Computed values

Formula & System & Functional & Remark & AIM atomic charge of the reacting Ti at the TS geometry [e] & AIM atomic charge of the reacting O at the TS geometry [e] & AIM atomic charge of the reacting F at the TS geometry [e] & AIM atomic charge of the reacting H at the TS geometry [e] \\
\hline
fluorinated TiO$_2$(101) (anatase) bearing 5.2 terminal F/nm² and 5.2 bridging F/nm² & etch step *TiF + HF(g) → *TiF-F + H (on 1 O), where F is shared with Ti (HF splitting its H-F bond), at a site with one Ti that starts bonded to O at 1.86, O at 1.93, O at 1.93, O at 1.96, O at 2.00 and F at 1.98 Å, 1.16 nm² cell & r²SCAN+rVV10 & charges from the smooth valence density & 2.36 & -1.24 & -0.69 & 0.67 \\